DFT results

Q: What does MS-PBEl give for ZrScCu4Ag6 in Pmm2 (superlattice period 1 + 1) (remark: doubtful: it includes the strain energy of another functional's geometry)?
A: The ΔEf is -0.10 eV atom⁻¹.

Q: What does PET-MAD-S 1.6 (machine-learned potential) give for Lu4Sb2BiAs in R-3m (superlattice period 2 + 2)?
A: The ΔEf is -1.24 eV atom⁻¹.

Task: estimate the LAK result for MnPdAl2 in P4/mmm (remark: doubtful).
Answer: ΔEf -0.51 eV atom⁻¹

Q: What does OFR2 give for Nb5V5Pd2 in Pmmm (superlattice period 1 + 1)?
A: The ΔEf is -0.01 eV atom⁻¹.

Task: estimate the HSE06 result for HfFeZn4 in F-43m.
Answer: ΔEf 0.20 eV atom⁻¹

Q: What does r2SCAN+D3(BJ) give for Ge2InGaBi2Se2 in P3m1 (superlattice period 1 + 1)?
A: The ΔEf is -0.22 eV atom⁻¹.

Q: What does MACE-MPA-0 (machine-learned potential) give for La2CoNi in P-3m1 (3 + 3 superlattice)?
A: The ΔEf is -0.19 eV atom⁻¹.

Task: estimate the PET-OMat-S (machine-learned potential) result for CoRu2Sb in P4/mmm (remark: not the ground state).
Answer: ΔEf 0.23 eV atom⁻¹

Q: What does MACE-MPA-0 (machine-learned potential) give for In3Ga3P4As2 in C222 (superlattice period 1 + 1)?
A: The ΔEf is -0.30 eV atom⁻¹.

Task: estimate the PET-OMat-S (machine-learned potential) result for delta-Pd2Al3 in P-3m1.
Answer: ΔEf -0.78 eV atom⁻¹

Q: What does vdW-DF-cx give for Ru2CoNi2Al3 in R3m (remark: doubtful: it includes the strain energy of another functional's geometry)?
A: The ΔEf is -0.44 eV atom⁻¹.

Task: estimate the HSE06 result for CoSeS in Pmn2_1 (remark: doubtful: it includes the strain energy of another functional's geometry).
Answer: ΔEf -0.44 eV atom⁻¹

Q: What does PET-OMat-S (machine-learned potential) give for AgPtCu2 in P2/m (superlattice period 3 + 3)?
A: The ΔEf is -0.01 eV atom⁻¹.

Task: estimate the MACE-MPA-0 (machine-learned potential) result for Co2ZrSiGe in Cmme (superlattice period 2 + 2).
Answer: ΔEf -0.65 eV atom⁻¹

Task: estimate the PBEsol result for TaNbRu2Co2Al2 in P-4m2 (superlattice period 1 + 1).
Answer: ΔEf -0.50 eV atom⁻¹

Task: estimate the PBEsol result for WRh2Cu in I4/mmm.
Answer: ΔEf -0.15 eV atom⁻¹

Task: estimate the r²SCAN result for Ca3Zn in P4/mmm.
Answer: ΔEf -0.12 eV atom⁻¹

Task: estimate the r²SCAN result for Ni2PdPtSi2 in P21/m (2 + 2 superlattice).
Answer: ΔEf -0.66 eV atom⁻¹

Task: estimate the r²SCAN result for AgAuIn4 in P-6m2 (superlattice period 3 + 3).
Answer: ΔEf -0.07 eV atom⁻¹

Task: estimate the OFR2 result for ZrTiMo2Mg2C2 in P3m1 (1 + 1 superlattice) (remark: doubtful: it includes the strain energy of another functional's geometry).
Answer: ΔEf -0.29 eV atom⁻¹

Task: estimate the RPA@r2SCAN result for CrMoP2 in P-3m1 (1 + 1 superlattice).
Answer: ΔEf -0.56 eV atom⁻¹

Task: estimate the PBEsol result for Co3Al in Fm-3m.
Answer: ΔEf -0.21 eV atom⁻¹

Q: What does HSE06 give for Mg2RuCu in P4/mmm?
A: The ΔEf is -0.07 eV atom⁻¹.

Task: estimate the r²SCAN result for CsGeClBr2 in P4mm (remark: doubtful: it includes the strain energy of another functional's geometry).
Answer: ΔEf -1.41 eV atom⁻¹

Task: estimate the PBEsol result for Sr2Ni2Cu2SiGe in P3m1 (superlattice period 2 + 2).
Answer: ΔEf -0.39 eV atom⁻¹

Q: What does PBEsol give for VPd2Pt2 in P4/n (superlattice period 2 + 2)?
A: The ΔEf is -0.31 eV atom⁻¹.

Q: What does PBEsol give for LaCN2Br in P2_1/m?
A: The ΔEf is -1.25 eV atom⁻¹.

Q: What does r²SCAN give for Ba2Co3Rh3Pb4 in P6/mmm (superlattice period 2 + 2) (remark: doubtful: it includes the strain energy of another functional's geometry)?
A: The ΔEf is 0.03 eV atom⁻¹.

Q: What does r²SCAN give for Be8CoIrAl2 in P-4m2 (superlattice period 2 + 2)?
A: The ΔEf is -0.48 eV atom⁻¹.

Q: What does revTPSS give for Mg2C3 in C2/m (remark: doubtful: it includes the strain energy of another functional's geometry)?
A: The ΔEf is 0.05 eV atom⁻¹.
As measured, Mg2C3 (Pnnm) has a formation enthalpy of 79.5 kJ/mol, or 0.165 eV/atom (298 K).

Q: What does MACE-MPA-0 (machine-learned potential) give for Sr2Y2CuAgSeSTe4 in Cm (superlattice period 2 + 2)?
A: The ΔEf is -1.34 eV atom⁻¹.

Q: What does SevenNet-l3i5 (machine-learned potential) give for Ta2Pd in I4/mcm?
A: The ΔEf is -0.09 eV atom⁻¹.